| Formula | Symmetry | Theory | Theoretical band gap [eV] |
|---|---|---|---|
| rhombohedral Al2Cd2O5 | R3m, no. 160 | LDA | 0.36 |
| orthorhombic Cu2GeTe4Zn | Ama2, no. 40 | HSE | 0.37 |